Task: estimate the an independent-particle absorption spectrum (r²SCAN, shifted to HSE06's gap) result for BaS2O7 in P-1 (gap: HSE06, wavelength: 589, thickness: 500).
Answer: calculated height of the onset of absorption above the band gap 0.92 eV, refractive index at 589 nm 1.52 and birefringence at 589 nm 0.017

Task: estimate the r²SCAN+U result for CoAs2O7 in C2.
Answer: volume 11.2 Å³/atom